First-principles data

RbKS in Pnma, (100) facet, 12.2-Å-thick slab by r²SCAN+D4+SOC => ionization energy 2.64 eV